{"compound": "SnTe", "space_group": "Pnma, #62", "method": "HSE06 hybrid DFT", "remark": "doubtful: it includes the strain energy of another functional's geometry", "ΔE relative to the NiAs-type structure [meV atom⁻¹]": -51.10}
{"compound": "B1 CdSe", "method": "DFT (PBEsol)", "remark": "doubtful: it includes the strain energy of another functional's geometry", "ΔE relative to the NiAs-type structure [meV atom⁻¹]": -29.26}